First-principles data

With r2SCAN meta-GGA, we obtain for an additional Br atom in a-Ta2N (in one cell, at the highest saddle of the easiest endless path, with nearby atoms Ta 2.42, Ta 2.43, Ta 2.56, N 2.66, Ta 2.67, N 2.72, N 2.73, Ta 2.76, Ta 2.95 Å away) (remark: a learned potential made the glass; no mode is imaginary here, as the unstable one also moves the host) a vibrational frequency of Br in the fixed host (lowest of three modes) of 67 cm⁻¹, a vibrational frequency of Br in the fixed host (middle of three modes) of 216 cm⁻¹ and a vibrational frequency of Br in the fixed host (highest of three modes) of 313 cm⁻¹.